Calculated properties

[r2SCAN meta-GGA] ScAgSe2 [P-3m1], +0.75% biaxial strain in the (10-10) plane: reciprocal of the direction-averaged inverse hole effective mass = 0.304 m_e, energy relative to the unstrained structure = 0.790 meV/atom, mean in-plane stress (negative in compression) = 0.837 GPa